Computed values

## monoclinic strontium yttrium tungsten oxide Sr2YWO6 in P21/c
HSE06 results
largest absolute integrated magnetization in any W atomic sphere: 0.42 μB

## monoclinic magnesium chromium tantalum oxide Mg2CrTaO6 in P21/m
r2SCAN+U results
average net Bader charge per Mg atom: 1.77 e
average net Bader charge per Cr atom: 1.89 e
average net Bader charge per Ta atom: 3.00 e
average net Bader charge per O atom: -1.40 e

## MnIn2Se2S2 in C2
HSE06 results
calculated lowest direct bandgap: 2.30 eV

## Rb2TlIrO4 in I-4m2
r2SCAN results
effective mass of holes in the a–b plane: 3.3 m₀
effective hole mass along the crystallographic c axis: 8.5 m₀

## Hg2OsCl8 in C2/m
r2SCAN+rVV10 results
enthalpy of formation: -0.72 eV atom⁻¹

## orthorhombic scandium nickel boride ScNi5B2 in Immm
r2SCAN results
3d orbital population per Sc atom (occupied states): 1.8
barycentre of the filled part of the Sc 3d band referenced to the Fermi energy: -2.60 eV
3d orbital population per Ni atom (occupied states): 8.8
barycentre of the filled part of the Ni 3d band referenced to the Fermi energy: -2.32 eV
2p orbital population per B atom (occupied states): 2.8
barycentre of the filled part of the B 2p band referenced to the Fermi energy: -4.31 eV

## orthorhombic Zn3(VO)2(PO4)4 in Fmm2
r2SCAN results
band gap pressure coefficient: -2.7 meV/GPa
calculated volume deformation potential of the band gap a_V: 0.13 eV
calculated change in the smallest direct energy gap per unit volumetric strain: 0.04 eV
bulk modulus (K): 48.5 GPa

## Sc2MoAg in P4/mmm
r2SCAN results
unscreened free-electron (Drude) plasma energy: 4.27 eV
smallest principal Drude plasma energy ħω_p: 3.76 eV
energy of the lowest plasmon mode: 11.51 eV
localized surface plasmon resonance quality factor −ε_1/ε_2 at 633 nm: 0.17
solar energy absorption of an opaque layer: 39 %
luminous transmittance T_lum for a 10 nm thin film: 28 %